Compound  Space group  Case  Method  Remark  Result
NaPrTiO4  P4/nmm  -  r2SCAN  4f levels left out  energy above hull 0.0 meV/atom; density 5.02 g/cm³
SeS  P1  holes  HSE06 with spin–orbit coupling  -  Seebeck coefficient at 600 K (doping 1e+18 per cm³) 652 μV/K; Seebeck coefficient at 600 K (doping 1e+19 per cm³) 454 μV/K; Seebeck coefficient at 600 K (doping 1e+20 per cm³) 262 μV/K; Seebeck coefficient at 600 K (doping 1e+21 per cm³) 98 μV/K
PdGeS3  C2/m  electrons  HSE06 with spin–orbit coupling  -  highest power factor over relaxation time (300 K) 8.7 ×10¹⁰ W/(m K² s); highest power factor over relaxation time (600 K) 29 ×10¹⁰ W/(m K² s); highest power factor over relaxation time (900 K) 50 ×10¹⁰ W/(m K² s)
NiPd2Zn3  P4/mmm  -  r2SCAN  -  superconducting temperature at other mu star (0.10) 0.00 K; superconducting temperature at other mu star (0.16) 0.00 K
Bi₄Nb₂O₁₁  P-1, #2  hole carriers  HSE06 with spin–orbit coupling  The holes are so heavy that they may hop rather than move in bands, which the calculation assumes  Seebeck coefficient at 600 K (doping 1e+18 per cm³) 756 μV/K; Seebeck coefficient at 600 K (doping 1e+19 per cm³) 557 μV/K; Seebeck coefficient at 600 K (doping 1e+20 per cm³) 358 μV/K; Seebeck coefficient at 600 K (doping 1e+21 per cm³) 157 μV/K
Zr₂Ni₂AlBi  I-42d, #122  hole carriers  r²SCAN with spin–orbit coupling  The undoped crystal's own electrons and holes change the coefficient by 10 μV/K or more up to 10¹⁹ per cm³ at 600 K and up to 10²⁰ at 900 K, and the second set's often at heavier doping and lower temperature too. Those values, of which some even have their sign reversed, hang on the gap, and on giving electrons and holes the same relaxation time. HSE06 gives these bands a gap of 0.68 eV  highest power factor over relaxation time (300 K) 25 ×10¹⁰ W/(m K² s); highest power factor over relaxation time (600 K) 37 ×10¹⁰ W/(m K² s); highest power factor over relaxation time (900 K) 38 ×10¹⁰ W/(m K² s)
calcium peroxide (CaO₂)  I4/mmm, #139  -  r2SCAN  -  calculated band gap 3.63 eV
Ti₂Nb₂C₃  C2/m, #12  -  r2SCAN  -  phonon energy below which half of the resistivity at 77 K lies 22 meV
Mo₂TeSeS₂  P3m1, #156  -  r²SCAN+rVV10  without LO-TO splitting  top optical phonon 452 cm⁻¹
ordered Mg₀.₂₅Cd₀.₇₅Te  I-42m, #121  -  r2SCAN  -  band gap's slope at 300 K (by vibrations at a fixed lattice) -0.42 meV/K; band gap's zero point shift (by vibrations at a fixed lattice) -47 meV; band gap's shift at 300 K (by vibrations at a fixed lattice) -150 meV
ZnSnAsP  I212121  -  r2SCAN  -  rms displacement along one axis (P, 0 K) 4.9 pm; rms displacement along one axis (P, 300 K) 9.0 pm; rms displacement along one axis (Zn, 0 K) 4.8 pm; rms displacement along one axis (Zn, 300 K) 10.5 pm; rms displacement along one axis (As, 0 K) 4.1 pm; rms displacement along one axis (As, 300 K) 9.1 pm
MgInF5  C2/c  -  r2SCAN  -  band gap's slope at 300 K (by thermal expansion) -0.08 meV/K; band gap's zero point shift (by thermal expansion) -52 meV; band gap's shift at 300 K (by thermal expansion) -53 meV
SrCa₂O₃  P-3m1, #164  -  r2SCAN  -  band gap's slope at 300 K -0.30 meV/K; band gap's zero point shift -362 meV; band gap's shift at 300 K -390 meV; band gap's change from 0 to 300 K -28 meV; mean electronic permittivity 3.50
Co2AlSi2  P-3m1  -  r2SCAN  -  compliances at 0 K (S11 + S12) 2.67 1/TPa; compliances at 0 K (S13) -0.68 1/TPa; compliances at 0 K (S33) 2.65 1/TPa
Sr₄SnTe₅  I4, #79  -  r²SCAN+rVV10  -  highest phonon frequency 163 cm-1; highest longitudinal phonon frequency at gamma 163 cm-1; mean phonon frequency 94 cm-1; Debye temperature of the mean phonon frequency 180 K; widest phonon gap 0 cm-1; zero point energy 17.4 meV/atom
CaGe₃S₄  Cmcm, #63  n-type conduction  r²SCAN with spin–orbit coupling  The undoped crystal's own electrons and holes change the coefficient by 10 μV/K or more up to 10¹⁸ per cm³ at 900 K, and the second set's often at heavier doping and lower temperature too. Those values hang on the gap, and on giving electrons and holes the same relaxation time. r2SCAN usually makes a gap too narrow. HSE06 gives these bands a gap of 1.10 eV  highest power factor over relaxation time (300 K) 18 ×10¹⁰ W/(m K² s); highest power factor over relaxation time (600 K) 55 ×10¹⁰ W/(m K² s); highest power factor over relaxation time (900 K) 93 ×10¹⁰ W/(m K² s)
Sn2P2S6  Pc  -  r2SCAN  signs depend on the cell's orientation  Pockels coefficient (r11) -3.70 pm/V; Pockels coefficient (r13) 3.61 pm/V; Pockels coefficient (r53) 2.82 pm/V; Pockels coefficient (r23) -0.24 pm/V
sodium hexafluorophosphate (NaPF₆)  Fm-3m, #225  hole carriers  HSE06 with spin–orbit coupling  The holes are so heavy that they may hop rather than move in bands, which the calculation assumes  highest power factor over relaxation time (300 K) 20 ×10¹⁰ W/(m K² s); highest power factor over relaxation time (600 K) 18 ×10¹⁰ W/(m K² s); highest power factor over relaxation time (900 K) 15 ×10¹⁰ W/(m K² s)
CuRhSnS4  Imma  at 600 K  r2SCAN  -  median free path (heat carriers) 46 nm; median speed (heat carriers) 2.7 km/s; median lifetime (heat carriers) 16 ps
mullite-type LaMn₂O₅  -  -  r²SCAN+U  without LO-TO splitting  top optical phonon 670 cm⁻¹
FeV(PO₄)₂F₂  P-1, #2  temperature: 300 K  r²SCAN+U  -  median speed (heat carriers along the worst direction) 1.6 km/s; median lifetime (heat carriers along the worst direction) 3.8 ps
cristobalite-like GeSe2  I-42d  -  r²SCAN with spin–orbit coupling  -  undoped Seebeck coefficient with scattering by density of states (900 K) -475 μV/K
RbSnSe₂S  P-1, #2  temperature: 300 K  r²SCAN+rVV10  -  median free path (heat carriers) 10 nm; median speed (heat carriers) 1.5 km/s; median lifetime (heat carriers) 5.8 ps
chalcopyrite lithium indium selenide  -  -  r²SCAN and r²SCAN+rVV10  signs depend on the cell's orientation  Pockels coefficient (r63) -3.77 pm/V; Pockels coefficient (r41) -2.75 pm/V